Simulation summary

| formula | symmetry | system | theory | partial charge on sulfur from Bader analysis [e] | QTAIM atomic basin volume of S [Å^3] | S site moment, m(S) [μB] | change in total magnetic moment relative to the perfect crystal [μB] |
|---|---|---|---|---|---|---|---|
| cubic Ni | Fm-3m, no. 225 | S interstitial defect (S_{i}), FM, lowest-energy site, S coordinated by 6 Ni | RPBE | -0.57 | 11.7 | 0.01 | -3.3 |